ordered TiSi0.75Ge0.25 (No. 10), at 15 GPa
functional: LDA
density of electronic states g(E) within roughly 0.2 eV on either side of the Fermi level: 0.511 states/eV per atom

MgZnO2 (Pmn21)
functional: PBEsol
lowest optical phonon frequency at Γ (imaginary shown as negative): 71.78 cm-1
average ε∞: 3.687
mean long-wavelength refractive index: 1.920

InGaNSb (No. 25)
functional: r2SCAN+rVV10
remark: doubtful: it includes the strain energy of another functional's geometry
ΔHf: 0.02 eV per atom

O1-cobalt dioxide
functional: vdW-DF-cx
remark: without LO-TO splitting
highest optical phonon frequency at Γ: 567 cm-1

δ-titanium dihydride, -1.2% uniaxial strain along [111]
functional: PET-MAD-S 1.6 (machine-learned potential)
lowest optical phonon frequency at Γ (imaginary shown as negative): 1140 cm-1

strontium copper antimonide SrCuSb (No. 194), +3% biaxial strain in the (0001) plane, other dimensions held
functional: PET-MAD-S 1.6 (machine-learned potential)
strain energy: 19.46 meV/atom
average in-plane normal stress (+ tensile, − compressive): 3.743 GPa

intermetallic Ni2AuSn (No. 216)
functional: PBE
volume: 15.3 Å³/atom

titanium niobium nitride Ti5NbN6 (No. 164)
functional: rev-vdW-DF2
remark: doubtful: it includes the strain energy of another functional's geometry
ΔHf: -1.88 eV per atom

RuCoNi3Al5 (Amm2), +3% uniaxial strain along [010]
functional: PET-OMat-S (machine-learned potential)
strain energy: 6.873 meV/atom
σ (uniaxial, tension positive): 5.955 GPa

Sn2GeSi2 (R3m)
functional: PET-MAD-S 1.6 (machine-learned potential)
ΔHf: 0.13 eV per atom

cobalt aluminide (CoAl) (No. 166)
functional: PBEsol
remark: doubtful: it includes the strain energy of another functional's geometry
total-energy difference E − E_P2/m: 183.8 meV/atom

intermetallic TiTaCo2Al8 (No. 44)
functional: PET-OMat-S (machine-learned potential)
GH: 54.47 GPa
Hill-averaged Young's modulus: 142.5 GPa
νH: 0.308
isotropic aggregate VP: 6.068 km/s
aggregate shear-wave velocity VS: 3.197 km/s
Debye temperature (elastic): 435.4 K

intermetallic MnCo (No. 221)
functional: MEAM (force field)
bulk modulus K: 177 GPa

AgInS2 (Aem2)
functional: PBE
remark: doubtful: it relaxed to a cell whose proportions differ from the given one's by over 8%
ΔHf: -0.40 eV per atom

C3Si (No. 156), +1.2% shear strain between [0001] and [1-100]
functional: PBEsol
low-frequency dielectric constant: 8.9

hafnium zirconium tin oxide Hf2Zr2SnO10 (No. 166)
functional: MACE-MPA-0 (machine-learned potential)
lowest optical phonon frequency at Γ (imaginary shown as negative): 71.00 cm-1

LiGaTe2, sheet
functional: r2SCAN
remark: doubtful
density of electronic states g(E) within roughly 0.2 eV on either side of the Fermi level: 0.278 states/eV per atom

Sr2LaNbO6 (I4/m)
functional: PBEsol
theoretical minimum direct band gap: 3.282 eV

Cr2VAs2I2 (No. 12), +2% biaxial strain in the (001) plane
functional: PBEsol
length of lattice vector a: 13.73 Å
b: 3.877 Å
c: 6.686 Å
density: 5.825 g/cc
nearest-neighbor distance averaged over all atoms: 2.558 Å
smallest first-neighbour distance of arsenic: 2.456 Å

HfZrIrP (Pm)
functional: PBE
density of electronic states g(E) within roughly 0.2 eV on either side of the Fermi level: 0.647 states/eV per atom

calcium chromium molybdenum oxide Ca4Cr6MoO16 (No. 42)
functional: PBE+U
volume: 17.0 Å³/atom

Zn6S3SeTe2 (No. 156), -1.6% biaxial strain in the (0001) plane
functional: PBE
hole eff. mass (directional harmonic avg.): 0.285 m_0

SrGeMoO6 (No. 149), -0.75% biaxial strain in the (11-20) plane
functional: PBE
theoretical Eg: 1.87 eV

rock salt cadmium telluride (No. 225)
functional: PBE+D3(BJ)
density of electronic states g(E) within roughly 0.2 eV on either side of the Fermi level: 0.438 states/eV per atom
avg. Fermi velocity vF: 5.706 10⁵ m/s